A neutral Se-on-S antisite defect (SeS) (site 4 of 4) in rhombohedral ordered CdS0.5Se0.5 [R3m] (supercell size: 48 atoms) was studied in HSE06, where its calculated widest DOS gap near the Fermi level E_F equals 1.603 eV and its calculated gap between the highest occupied and lowest unoccupied levels equals 1.603 eV.